Simulation summary

Vacancy-mediated Au diffusion in rhodium aluminide (space group Pm-3m, cubic) (on Al's site, paired with a vacancy of Al, rich limits set by the pure elements or spontaneous vacancies, ignoring other compounds) was studied in r2SCAN (remark: this method missed its lab check; diffusion in real samples may be far faster), where its Q with thermal equilibrium vacancies (Rh-rich limit) equals 2.76 eV and its Q with thermal equilibrium vacancies (Al-rich limit) equals 4.54 eV.